Computed values

Within r2SCAN+rVV10, a (001)-oriented surface of SrPbTe₂ (I4₁/amd, No. 141) is found to have a surface energy of 0.37 J/m². Ca₃AlAs₃ (Pnma, No. 62) was studied in DD-RSH-CAM with spin-orbit coupling, where its theoretical band gap equals 1.35 eV. Within r2SCAN, Li18Cd11Sn10S38 (P1) is found to have an energy of formation of -0.96 eV per atom. Rb₂CaSiO₄ (Pca2₁, No. 29) was studied in r2SCAN, where its volume equals 17.7 Å³ per atom. In experiments on Ag2MoO4 (Fd-3m), the formation enthalpy is -840.6 kJ/mol (298.15 K). Within r2SCAN+rVV10, Ag₂MoO₄ (Pnnm, No. 58) is found to have an energy of formation of -1.32 eV per atom. Interstitial Ag in scheelite-type HfSiO4 (I41/a) was studied in the study of a defect (r2SCAN, against HSE06's band edges), where its defect's formation energy in mid-gap, under the growth that favours it equals 8.18 eV and its mid-gap cost of interstitial Ag from its element equals 8.18 eV. ScMg₂ (P-3m1, No. 164) was studied in r2SCAN, where its shear modulus equals 17 GPa and its Young's modulus equals 45 GPa. Zr8B5AsN4 (P63/mmc) was studied in r2SCAN, where its net moment equals 0.00 μB per atom. A (31-4)-oriented surface of Cu₂IrO₅ (C2/c, No. 15) was studied in r2SCAN, where its work function equals 6.06 eV. Ce₆PtZrO₁₅ (Fmmm, No. 69) was studied in r2SCAN, where its volume equals 13.1 Å³ per atom. RaSc2O4 (P21) was studied in HSE06, where its theoretical least direct gap equals 5.15 eV, its theoretical band gap with spin-orbit coupling equals 5.10 eV, its density equals 4.74 g/cm³ and its energy above competing phases equals 101 meV/atom. A (11-20)-oriented surface of AlSe (R3m, No. 160) was studied in r2SCAN+rVV10, where its surface energy equals 0.87 J/m². B₃AsP₂ (Cmc2₁, No. 36) was studied in HSE06, where its theoretical least direct gap equals 1.80 eV and its theoretical band gap with spin-orbit coupling equals 1.77 eV. Within HSE06+D3, Hg₂SO₃F₄ (P2₁/c, No. 14) is found to have a volume of 14.6 Å³ per atom. Within r2SCAN, a (021)-oriented surface of MnFe₂B (Pnma, No. 62) is found to have a surface energy of 2.65 J/m². As measured, PbSiO3 (alamosite, P2/c) has a density of 6488 kg/m³. Within r2SCAN+rVV10, PbSiO₃ (C2/c, No. 15) is found to have a density of 6.22 g/cm³, an energy above competing phases of 57 meV/atom and a cohesive energy of 5.64 eV/atom. A neutral O vacancy in ThTiO4 (I41/a) (O-rich) was studied in r2SCAN, where its defect formation energy equals 6.47 eV. A (0001)-oriented surface of Ru₈B₃ (P6₃/mmc, No. 194) was studied in r2SCAN, where its adsorption energy of N by r2SCAN equals -1.36 eV, its adsorption energy of O by r2SCAN equals -0.98 eV and its adsorption energy of N less that of O by r2SCAN equals -0.38 eV. Within r2SCAN+rVV10, ZrMo₂O₈ (P-31c, No. 163) is found to have an energy of formation of -2.54 eV per atom. Within r2SCAN, BaSiP₂ (C2/c, No. 15) is found to have a density of 3.80 g/cm³, an energy above competing phases of -16 meV/atom and a cohesive energy of 4.26 eV/atom. Within r2SCAN, defect pyrochlore Pb₄Ru₄O₁₃ is found to have a lead of parallel spins over the best other order of -131 meV per magnetic atom. K₆Ir₂O₉ (P2₁/c, No. 14) was studied in r2SCAN (remark: the crystal is unstable), where its energy to give off O2 equals 1.39 eV per molecule. Within r2SCAN, Chevrel-phase NiMo₆Te₈ (P-1, No. 2) is found to have a volume of 24.2 Å³ per atom. Within HSE06, Cd₂SiO₄ (Fd-3m, No. 227) is found to have a theoretical least direct gap of 2.88 eV, a theoretical band gap with spin-orbit coupling of 2.88 eV, a density of 6.41 g/cm³ and an energy above competing phases of 147 meV/atom.